First-principles data

Ta3Nb2CN4 in P-6m2 / r2SCAN (remark: doubtful: two programs disagree under PBEsol) / ρ 12.10 g/cm³
Sn4AsI5 in C2/m / HSE06 / ρ 5.118 g/cm³ / mean distance to the closest neighbouring atom 3.065 Å / cell length a 19.78 Å / unit-cell parameter b 4.445 Å / cell length c 8.957 Å / β angle of the conventional unit cell 102.6 deg